Simulation summary

Ge–Ge oxidation by H2O2(aq) in the GeH(GeH3)2-GeH3 cluster model of Ge (3 additional explicit water molecules, 1 M etchant, single-step oxidation) was studied in r²SCAN-D4/SMD//B3LYP-D4 (remark: this method missed its lab check), where its reactant-complex free energy at 25 °C, referenced to the free reactants equals 26.0 kJ/mol, its Gibbs energy of the transition state relative to the separated reactants (2 Ge-O bonds form, Ge-Ge breaks, O-O breaks and 4 H transfers, 25 °C) equals 109.0 kJ/mol and its ΔGPC relative to isolated reactants (T = 25 °C) equals -316.7 kJ/mol. An O atom (bonded to 2 In, 1 Ga and 1 Zn; 2.80 Å from the defect) at an O vacancy (charge 0; the missing O was bonded to 2 In and 1 Zn; nearest metals In at 1.4 Å, In at 2.1 Å, Zn at 2.2 Å, In at 3.2 Å and Zn at 3.3 Å) in amorphous phase of In-Ga-Zn-O with 5:1:3 cation stoichiometry was studied in r2SCAN (remark: such values missed their lab check; a learned potential made the glass), where its C_Q(¹⁷O) equals -1.80 MHz and its electric-field-gradient (EFG) asymmetry η equals 0.22. gaseous La(SiH3)Cl2 (name: dichloro(silyl)lanthanum) was studied in ωB97M-V//ωB97X-D3(BJ), where its cation relaxation energy (E_relaxed − E_neutral geometry) equals -0.81 eV and its energy change of the anion on relaxation from the neutral geometry equals -0.15 eV. cubic zinc-blende Al0.67Sc0.33N with 4.17% of the cations substituted by B (stress-free, Al30Sc16B2N48 SQS supercell, one configuration) was studied in r²SCAN+rVV10 (remark: not checked against measurements), where its lattice parameter a equals 4.501 Å. Within optB88-vdW//rev-vdW-DF2, the reaction Ti(N(CH3)2)2(C2H5)Cl* → Ti(N(CH3)2)2(C2H4)Cl* + H* on Al-terminated γ-TiAl(110) (remark: this method puts whole depositions too far uphill) is found to have a ΔE_rxn (species adsorbed separately) of 0.14 eV. Within ωB97X-D3(BJ), gaseous Sn(NEtMe)⁻ (triplet, anion of: (ethylmethylamido)tin) is found to have a q_Hirshfeld(Sn) of -0.48 e, a Hirshfeld fragment charge q(NEtMe) of -0.52 e, a Hirshfeld spin population on the Sn atom of 1.75 and a Hirshfeld spin population on the NEtMe ligand of 0.25. Sb substituting for Si at the Σ9 (221)[1-10] symmetric tilt grain boundary in fluorite CoSi2 (replacing silicon 0.2 Å from the grain-boundary plane, one solute atom for every 1.27 nm²) was studied in r2SCAN (remark: not checked against measurements), where its ΔE_seg from a substitutional site in bulk CoSi2 (negative = attractive) equals -0.23 eV. An interstitial F atom in cubic hafnium nitride in Fm-3m, no. 225 (ground-state configuration, F adjacent to 4 Hf and 4 N, for HF reacting to give dissolved F and free H2) was studied in RPBE on rescaled r²SCAN geometries (remark: not checked against measurements), where its solution energy E_sol excluding zero-point energy equals 3.40 eV and its energy of solution corrected for zero-point vibrations using r2SCAN frequencies equals 3.39 eV. Within one-shot HSE06 on r²SCAN+rVV10 orbitals and geometries, a Pca2_1 ZrO2 (100) slab in vacuum (6 cation layers) (polar axis along c, under +1.5% biaxial strain, clean surfaces) (remark: not checked against measurements; it may have no barrier to the lower form; only metastable; the k-mesh can miss a band edge) is found to have an ionization energy averaged over both surfaces of 8.18 eV, a χ (mean of both faces) of 3.06 eV and a calculated band gap (counting any surface states) of 5.1 eV. Within r²SCAN-D4/SMD//B3LYP-D4 with no outer waters, the uptake of one H2O2 molecule by [WO(O2)(OH)2(H2O)2](aq) to produce [WO(O2)2(H2O)2](aq) with loss of 2 H2O (ligand, in any protonation state: peroxide) (remark: not checked against measurements, and ωB97M-V/SMD's mean absolute error on binding constants is 8.1 log units) is found to have a log10 equilibrium constant (25 °C) of 3.6. I atom transfer from adsorbed SiH2I to the Si-terminated TaSi2(10-12) surface, leaving SiH2* was studied in optB88-vdW//rev-vdW-DF2 (remark: the same calculation in rev-vdW-DF2 missed its lab check), where its ETS − EIS, with the adsorbed reactant as initial state equals 0.31 eV. N at the Σ3 (112)[1-10] symmetric tilt grain boundary in fcc Ir (one solute atom per 0.72 nm²) was studied in r2SCAN (remark: this method missed its lab check), where its minimum segregation energy over all sites, relative to an interstitial site in bulk Ir (negative if bound) equals -0.65 eV. Within r2SCAN, an interstitial C atom in α-quartz silica in P3_221, no. 154 (total magnetic moment 0 μB for q = 0 and 1 μB for q = -1) (remark: such values missed their lab check) is found to have a reorganisation energy λ for q = 0, starting at the q = -1 equilibrium geometry of 2.14 eV and a reorganisation energy λ for q = -1, starting at the q = 0 equilibrium geometry of 1.62 eV. Within PBE0-D3(BJ)//ωB97X-D3(BJ), the gas-phase protolysis Rh(acac)(cod) + HCOOH → Rh(HCOO)(cod) + Hacac (Hacac: acetylacetone (enol), acac: acetylacetonate, cod: 1,5-cyclooctadiene) (remark: the same calculation in ωB97M-V missed its lab check on activation energies; the saddle lies below the separated products) is found to have a ΔH‡ (298 K, singlet path, vs. separated reactants) of -16.4 kJ/mol. Sn diffusing by the vacancy mechanism in cubic nickel monoaluminide in Pm-3m, no. 221 (Al-site species + V_Al pair, chemical-potential range cut off by elemental precipitation or spontaneous vacancies, stability against other compounds not imposed) was studied in RPBE on r²SCAN geometries (remark: the same calculation in r2SCAN missed its lab check; an upper bound; diffusion in real samples may be far faster), where its activation energy of diffusion with equilibrium vacancies, Ni-rich equals 2.27 eV and its activation energy of diffusion with equilibrium vacancies, Al-rich equals 3.32 eV. Within r²SCAN+rVV10 on rescaled rev-vdW-DF2 geometries, W in place of one Al atom in the top plane of the Al/Sc-terminated Al3Sc(111) surface (remark: the same calculation in rev-vdW-DF2 missed its lab check on pure metals) is found to have a W_Al defect formation energy with chemical potentials from solid W and solid Al of 2.44 eV and a seg. energy (ref. like site at depth 4.9 Å, negative favors this site) of 0.86 eV. Within r2SCAN, monoclinic P21/c Hf0.5Zr0.5O2 doped with 6.25% Ge on the cation sites (on a (111) polar-phase template at 0% epitaxial strain, in its own energetically favored orientation, one Hf15Zr15Ge2O64 quasirandom configuration) (remark: not checked against measurements; the monoclinic phase is strongly distorted) is found to have a total energy relative to the ferroelectric orthorhombic (Pca2_1) film of 3.3 meV per formula unit. Within ωB97M-V//ωB97X-D3(BJ), the gas-phase dissociation GeMe3(dmae)⁺ → GeMe3⁺ + dmae (dmae: 2-dimethylaminoethoxo) (remark: not checked against measurements) is found to have a ΔE of dissociation at 0 K of 3.04 eV. the gas-phase dissociative ionization e⁻ + AlMe3(NCMe) → AlMe2(NCMe)⁺ + CH3 + 2 e⁻ (NCMe: acetonitrile) was studied in B2GP-PLYP-D3(BJ)//ωB97X-D3(BJ) (remark: not checked against measurements), where its thermodynamic threshold (T = 0 K) equals 8.10 eV. SiF2CH3 adsorbed on Si-terminated tetragonal MoSi2(112) precovered with 14.5 F per nm² (1.24 nm² cell) was studied in rev-vdW-DF2 (remark: the surface itself rearranges; the layer rearranges into a higher form than its reference, and a lower one may exist; an adsorbed state may be short-lived; the layer has a lower arrangement that the search missed; may include a further rebuilding of the surface), where its d_min(Si_ads-Si_surf) equals 2.47 Å, its r(C–H) within the adsorbate equals 1.10 Å, its r(C–Si) within the adsorbate equals 1.85 Å and its r(Si–F) within the adsorbate equals 1.60 Å. Within rev-vdW-DF2//r²SCAN+rVV10, the reaction H* + H* → H2(g) (recombinative desorption) at neighbouring atoms of two dimers in one row (Si-H and Si-H) on H-covered Si(001)-2×1, with one Sn atom in the nearest like top site that isn't bonded to the site (2.36 nm² cell) (remark: not checked against measurements) is found to have an overall reaction energy, products separated of 2.24 eV, a reaction energy with products still adsorbed of 2.16 eV and an E_des (product) of 0.08 eV. a single gas-phase pair of neutral Co and Zn atoms (lowest potential curve found, separated-atom asymptote set to zero) was studied in scalar-relativistic LDA (remark: not checked against measurements), where its interatomic potential energy U(r) at r = 1.2 Å equals 31.87 eV, its interatomic potential energy U(r) at r = 1.3 Å equals 19.52 eV, its interatomic potential energy U(r) at r = 1.4 Å equals 11.90 eV, its interatomic potential energy U(r) at r = 1.5 Å equals 7.157 eV, its interatomic potential energy U(r) at r = 1.6 Å equals 4.215 eV and its interatomic potential energy U(r) at r = 1.8 Å equals 0.711 eV. Within HSE06 on r²SCAN geometries, an O atom (bonded to 2 In and 1 Ga at 1.81 to 2.21 Å) in low-density amorphous InGaZnO4 (4.75 g/cm³) (defect-free, melt-quenched sample 1) (remark: such values missed their lab check; a learned potential made the glass; the sign means little, as η is near 1) is found to have a C_Q(¹⁷O) of -5.86 MHz. the gas-phase reaction WOCl4(PMe3) → WOCl4 + PMe3 was studied in ωB97M(2)//PBE0-D3(BJ) (remark: this method missed its lab check), where its bond dissociation enthalpy at 298 K equals 108.8 kJ/mol.